Computed values

anisotropic Eliashberg theory in PBEsol gives La3 O1 Tl1 (Pm-3m) a superconducting transition temperature from anisotropic Eliashberg theory of 0.0 K.
anisotropic Eliashberg theory in PBEsol predicts that Ba1 Rh1 Sb2 (Cmcm) has a superconducting transition temperature from anisotropic Eliashberg theory of 0.4 K.
anisotropic Eliashberg theory in PBEsol gives Bi2 Yb1 (Cmcm) a superconducting transition temperature from anisotropic Eliashberg theory of 0.0 K.
anisotropic Eliashberg theory in PBEsol predicts that Ac1 Ni1 (P63/mmc) has a superconducting transition temperature from anisotropic Eliashberg theory of 0.6 K.
anisotropic Eliashberg theory in PBEsol gives B1 Re3 Si2 Ta3 (P-62m) a superconducting transition temperature from anisotropic Eliashberg theory of 2.9 K.
anisotropic Eliashberg theory in PBEsol predicts that Ir1 P1 Sr1 (P213) has a superconducting transition temperature from anisotropic Eliashberg theory of 0.0 K.
anisotropic Eliashberg theory in PBEsol predicts that Ca1 Hg4 La1 (P6/mmm) has a superconducting transition temperature from anisotropic Eliashberg theory of 0.8 K.
anisotropic Eliashberg theory in PBEsol predicts that Ba1 Ga4 Sr1 (P6/mmm) has a superconducting transition temperature from anisotropic Eliashberg theory of 1.1 K.
anisotropic Eliashberg theory in PBEsol gives C1 Hf3 N3 Sc1 (Pm-3m) a superconducting transition temperature from anisotropic Eliashberg theory of 0.7 K.
anisotropic Eliashberg theory in PBEsol predicts that Hf1 Ta1 Tc1 (Cmcm) has a superconducting transition temperature from anisotropic Eliashberg theory of 1.1 K.
anisotropic Eliashberg theory in PBEsol gives In2 N2 Sc3 Zr1 (P3m1) a superconducting transition temperature from anisotropic Eliashberg theory of 0.0 K.
anisotropic Eliashberg theory in PBEsol gives Heusler YPd2Sn a superconducting transition temperature from anisotropic Eliashberg theory of 5.3 K. Experiment gives it a superconducting temperature of 4.92 K (D0_3 (BiF3 type)).
anisotropic Eliashberg theory in PBEsol gives Pd1 Sb5 (P-3m1) a superconducting transition temperature from anisotropic Eliashberg theory of 5.6 K.
anisotropic Eliashberg theory in PBEsol gives Ge2 Y1 (Cmcm) a superconducting transition temperature from anisotropic Eliashberg theory of 2.8 K. Experimentally, Ge2 Y1 (phase not stated) has a superconducting temperature of 3.8 K.
anisotropic Eliashberg theory in PBEsol predicts that Hf2O (P-3m1) has a superconducting transition temperature from anisotropic Eliashberg theory of 0.0 K.
anisotropic Eliashberg theory in PBEsol gives B2 LuZn (Pm-3m) a superconducting transition temperature from anisotropic Eliashberg theory of 0.6 K.